With r2SCAN, we obtain for crystalline Mo3AlC4 on amorphous Al2O3 with 7 O/nm² between them (remark: a learned potential made the glass) a Φm,vac (separated metal slab) of 5.142 eV.

With r2SCAN, we obtain for the Re3Ta–a-ZrO2 interface (remark: a learned potential made the glass) a Φm,vac (separated metal slab) of 4.277 eV and an unrelaxed work of separation of 3.434 J m⁻².

Calculations on the crystalline WZr–a-HfO2 interface, with 7 interfacial O atoms per nm² with r2SCAN (remark: a learned potential made the glass) yield a Φm,vac (separated metal slab) of 3.723 eV and an unrelaxed work of separation of 3.043 J m⁻².

With r2SCAN, we obtain for Cr3V on amorphous ZrO2 (remark: a learned potential made the glass) a Φm,vac (separated metal slab) of 3.954 eV and an unrelaxed work of separation of 3.339 J m⁻².

With r2SCAN, we obtain for the largely disordered Hf3La–a-HfO2 interface, with 4.5 interfacial O atoms per nm² (remark: a learned potential made the glass) a Φm,vac (separated metal slab) of 3.049 eV.

Calculations on the Ga3Si–a-HfSiO4 interface with r2SCAN (remark: a learned potential made the glass) yield a Φm,vac (separated metal slab) of 4.173 eV and an unrelaxed work of separation of 0.634 J m⁻².

With r2SCAN, we obtain for largely disordered Lu3Nb on amorphous HfO2 with 7 O/nm² between them (remark: a learned potential made the glass) a Φm,vac (separated metal slab) of 3.365 eV.

Calculations on the crystalline W3Mo–a-Al2O3 interface with r2SCAN (remark: a learned potential made the glass) yield a Φm,vac (separated metal slab) of 4.658 eV and an unrelaxed work of separation of 2.138 J m⁻².

With r2SCAN, we obtain for Cu3Si on amorphous HfO2 (remark: a learned potential made the glass) a Φm,vac (separated metal slab) of 4.334 eV and an unrelaxed work of separation of 1.147 J m⁻².

Calculations on the crystalline Lu–a-ZrO2 interface, with 2 interfacial O atoms per nm² with r2SCAN (remark: a learned potential made the glass) yield a Φm,vac (separated metal slab) of 3.170 eV and an unrelaxed work of separation of 6.038 J m⁻².

With r2SCAN, we obtain for the largely disordered IrZr–a-HfO2 interface, with 4.5 interfacial O atoms per nm² (remark: a learned potential made the glass) a Φm,vac (separated metal slab) of 3.954 eV.

With r2SCAN, we obtain for the Al3Ni–a-ZrO2 interface (remark: a learned potential made the glass) a Φm,vac (separated metal slab) of 4.130 eV and an unrelaxed work of separation of 1.828 J m⁻².

With r2SCAN, we obtain for crystalline Ti3AlN4 on amorphous ZrO2 with 2 O/nm² between them (remark: a learned potential made the glass) a Φm,vac (separated metal slab) of 4.523 eV and an unrelaxed work of separation of 3.870 J m⁻².

With r2SCAN, we obtain for the crystalline Hf3ScN4–a-ZrO2 interface, with 2 interfacial O atoms per nm² (remark: a learned potential made the glass) a Φm,vac (separated metal slab) of 4.797 eV and an unrelaxed work of separation of 4.945 J m⁻².

With r2SCAN, we obtain for the LaRh–a-ZrO2 interface (remark: a learned potential made the glass) a Φm,vac (separated metal slab) of 2.762 eV and an unrelaxed work of separation of 3.114 J m⁻².

Calculations on the crystalline MoWN2–a-HfO2 interface, with 7 interfacial O atoms per nm² with r2SCAN (remark: a learned potential made the glass) yield a Φm,vac (separated metal slab) of 6.378 eV.

With r2SCAN, we obtain for the Mn–a-ZrO2 interface (remark: a learned potential made the glass) a Φm,vac (separated metal slab) of 4.258 eV and an unrelaxed work of separation of 2.996 J m⁻².

With r2SCAN, we obtain for the Ta3Si–a-Al2O3 interface (remark: a learned potential made the glass) a Φm,vac (separated metal slab) of 3.957 eV and an unrelaxed work of separation of 1.922 J m⁻².

With r2SCAN, we obtain for the largely disordered OsZr–a-ZrO2 interface (remark: a learned potential made the glass) a Φm,vac (separated metal slab) of 3.449 eV and an unrelaxed work of separation of 4.541 J m⁻².

Calculations on ReTi on amorphous ZrO2 with r2SCAN (remark: a learned potential made the glass) yield a Φm,vac (separated metal slab) of 3.698 eV and an unrelaxed work of separation of 3.923 J m⁻².

With r2SCAN, we obtain for the largely disordered CuZr–a-HfO2 interface, with 2 interfacial O atoms per nm² (remark: a learned potential made the glass) a Φm,vac (separated metal slab) of 3.616 eV and an unrelaxed work of separation of 3.946 J m⁻².

Calculations on crystalline CrNb on amorphous ZrO2 with 7 O/nm² between them with r2SCAN (remark: a learned potential made the glass) yield a Φm,vac (separated metal slab) of 5.243 eV and an unrelaxed work of separation of 3.722 J m⁻².

With r2SCAN, we obtain for CdIr on amorphous HfO2 (remark: a learned potential made the glass) a Φm,vac (separated metal slab) of 3.911 eV and an unrelaxed work of separation of 0.863 J m⁻².

With r2SCAN, we obtain for the largely disordered LaOs–a-HfO2 interface, with 7 interfacial O atoms per nm² (remark: a learned potential made the glass) a Φm,vac (separated metal slab) of 2.995 eV.